DFT results

[DFT-r2SCAN] In5C3 (P-3, No. 147): calculated density = 5.91 g/cc, cohesive energy per atom = 4.31 eV per atom, total DOS at the Fermi energy = 0.34 per eV per atom
[DFT-r2SCAN] Ga2RuO6 (Pbcn, No. 60): calculated density = 6.06 g/cc, formation energy with respect to competing phases = 87 meV per atom, cohesive energy per atom = 4.70 eV per atom
[r2SCAN+rVV10] MgMnFeS3 (Cc): calculated density = 3.06 g/cc, formation energy with respect to competing phases = 60 meV per atom, cohesive energy per atom = 4.29 eV per atom
[r2SCAN+rVV10] YB3O6 (C2, No. 5): calculated density = 3.25 g/cc, formation energy with respect to competing phases = 58 meV per atom, cohesive energy per atom = 6.99 eV per atom
[r2SCAN+rVV10] LiAlH4 (P2/m, No. 10), treated as non-magnetic: calculated density = 1.10 g/cc, cohesive energy per atom = 2.65 eV per atom [lab value: LiAlH4 (P21/c): cohesive energy = 1472.7 kJ/mol (298 K); LiAlH4 (monoclinic, P21/c): density = 0.92 g/cm³ (298 K)]
[DFT-r2SCAN] AuGaZrO4 (P2/c, No. 13): calculated density = 7.76 g/cc, cohesive energy per atom = 5.61 eV per atom
[DFT-r2SCAN] VWN3 (P21212, No. 18): calculated density = 8.80 g/cc, cohesive energy per atom = 5.99 eV per atom, total DOS at the Fermi energy = 0.408 per eV per atom
[r2SCAN+rVV10] Al2TeS5 (P1): calculated density = 3.00 g/cc, formation energy with respect to competing phases = 63 meV per atom, cohesive energy per atom = 3.90 eV per atom
[r2SCAN+rVV10] MgZrSnO4 (P21/c, No. 14): calculated density = 5.46 g/cc, formation energy with respect to competing phases = 93 meV per atom, cohesive energy per atom = 6.06 eV per atom
[r2SCAN+rVV10] AgZn2InSe4 (P3m1, No. 156): calculated density = 6.16 g/cc, cohesive energy per atom = 3.11 eV per atom
[DFT-r2SCAN] CaNdNi6 (R3m, No. 160): calculated density = 7.69 g/cc, formation energy with respect to competing phases = 26 meV per atom, total DOS at the Fermi energy = 0.61 per eV per atom
[DFT-r2SCAN] B2 CaPd: calculated density = 5.65 g/cc, cohesive energy per atom = 3.75 eV per atom, total DOS at the Fermi energy = 0.325 per eV per atom